Computed values

second transition state of Ga-N bond breaking during aqueous etching of GaN with H3PO4 (modeled by the GaCl2(H2O)-NHGa(OH)2(H2O) cluster), 3 further explicit waters, etchant at 1 mol/L, a path on which the metal first binds the new group; at this point: Ga-N breaks / B3LYP-D4/C-PCM / Ga-N distance (bond to the leaving group) 2.880 Å / magnitude of the imaginary frequency 108 cm-1
reaction Ni(dmap)2* → Ni(CH3N(CH3)CH2C(CH3)O)(dmap)* + H* on Al/Ni-terminated NiAl(110) precovered with 2.4 CH3 per nm², 1.64 nm² cell, dmap: 1-dimethylamino-2-propoxide / RPBE//rev-vdW-DF2 / energy of the transition state less that on the clean surface, both relative to the gas 0.37 eV
vanadium nitride V2N [P-31m, no. 162], solute Mn atoms, rich limits from the elemental reference phases or the onset of spontaneous vacancy formation, neglecting secondary compound phases / PBEsol on r2SCAN geometries (remark: the same calculation in r2SCAN missed its lab check) / equilibrium activation energy of diffusion by V vacancies, from its most stable site (V-rich) 5.08 eV / equilibrium activation energy of diffusion by V vacancies, from its most stable site (N-rich) 3.39 eV
Ru2Al3 [I4/mmm], S trapped at a vacancy of Al, the lowest of the inequivalent Al sites / DFT-r2SCAN (remark: not checked against measurements) / log10 of the vacancies per host atom needed to trap half of the S (100 °C) -64.3 / log10 of the vacancies per host atom needed to trap half of the S (400 °C) -36.0 / log10 of the vacancies per host atom needed to trap half of the S (800 °C) -22.8